DFT results

the gas-phase dissociative ionization e⁻ + FeCp(NH2) → Fe(NH2) + Cp⁺ + 2 e⁻ by ωB97M-V//ωB97X-D3(BJ) (remark: not checked against measurements; a ground state's spin is unsure) → thermochemical onset at 0 K 12.15 eV
gas-phase ion-pair formation e⁻ + GeMe2I2 → GeMe2I⁺ + I⁻ + e⁻ by B2GP-PLYP-D3(BJ)//ωB97X-D3(BJ) (remark: not checked against measurements) → thermochemical onset at 0 K 6.76 eV
GeF(NH<sub>2</sub>)⁻ + NH<sub>2</sub> channel of dissociative attachment to GeF(NH<sub>2</sub>)<sub>2</sub> in the gas phase by r2SCAN-D4//ωB97X-D3(BJ) (remark: not checked against measurements) → thermochemical onset at 0 K 1.18 eV
gas-phase dissociative ionization e⁻ + AlCpCl → AlCl + Cp⁺ + 2 e⁻ by CCSD(T)//ωB97X-D3(BJ) (remark: not checked against measurements) → thermochemical onset at 0 K 9.93 eV
gas-phase dissociative ionization e⁻ + AsH2(OMe) → AsH(OMe) + H⁺ + 2 e⁻ by r2SCAN-D4//ωB97X-D3(BJ) (remark: not checked against measurements) → thermochemical onset at 0 K 16.48 eV
dissociative (e,2e) reaction of gas-phase GeH<sub>3</sub>(SH) leading to neutral GeH<sub>2</sub>(SH) and the H⁺ ion by B2GP-PLYP-D3(BJ)//ωB97X-D3(BJ) (remark: not checked against measurements) → thermochemical onset at 0 K 16.95 eV
gas-phase ion-pair formation e⁻ + Mo(NCMe)2 → Mo(NCMe)⁻ + MeCN⁺ + e⁻, NCMe: acetonitrile by r2SCAN-D4//ωB97X-D3(BJ) (remark: not checked against measurements; an electronic state is unsure; a ground state's spin is unsure) → thermochemical onset at 0 K 11.40 eV
the gas-phase dissociative ionization e⁻ + SbBr3 → SbBr2 + Br⁺ + 2 e⁻ by PBE0-D3(BJ)//ωB97X-D3(BJ) (remark: not checked against measurements) → thermochemical onset at 0 K 14.52 eV
Cl⁻ formation from gaseous RuF2Cl2 by electron-induced ion-pair dissociation, leaving RuF2Cl⁺ by CCSD(T)//ωB97X-D3(BJ) (remark: not checked against measurements; some of this molecule's thresholds have a large triples correction; a ground state's spin is unsure) → thermochemical onset at 0 K 8.85 eV
gas-phase dissociative ionization e⁻ + CMe → C⁺ + CH3 + 2 e⁻ by ωB97M-V//ωB97X-D3(BJ) (remark: not checked against measurements) → thermochemical onset at 0 K 15.10 eV
gas-phase dissociative ionization e⁻ + Hf(MeCp)2Me(OMe) → Hf(MeCp)2Me + OCH3⁺ (rearranged) + 2 e⁻ by B2GP-PLYP-D3(BJ)//ωB97X-D3(BJ) (remark: not checked against measurements) → thermochemical onset at 0 K 11.91 eV
the gas-phase ion-pair formation e⁻ + TiO → Ti⁺ + O⁻ + e⁻ by ωB97M-V//ωB97X-D3(BJ) (remark: not checked against measurements; unsure, as CCSD(T) disagrees) → thermochemical onset at 0 K 11.64 eV
electron-induced dipolar dissociation of gaseous LuH<sub>3</sub> into H⁻ and LuH<sub>2</sub>⁺ by r2SCAN-D4//ωB97X-D3(BJ) (remark: not checked against measurements) → thermochemical onset at 0 K 8.80 eV
gas-phase dissociative ionization e⁻ + Ir(NMe2)2 → Ir(NMe2) + NMe2⁺ + 2 e⁻ by B2GP-PLYP-D3(BJ)//ωB97X-D3(BJ) (remark: not checked against measurements; a ground state's spin is unsure; the ion is taken intact, though it has a lower isomer) → thermochemical onset at 0 K 12.34 eV
gas-phase negative ion formation via e⁻ + PtBr<sub>3</sub> → PtBr<sub>2</sub>⁻ + Br by r2SCAN-D4//ωB97X-D3(BJ) (remark: not checked against measurements) → thermochemical onset at 0 K -1.53 eV
gas-phase dissociative ionization e⁻ + tBuOH → CH3C(CH2)(CH3)OH⁺ (rearranged) + H + 2 e⁻, parent molecule: tert-butanol by B2GP-PLYP-D3(BJ)//ωB97X-D3(BJ) (remark: this method's mean absolute error is over its lab check's limit) → thermochemical onset at 0 K 10.09 eV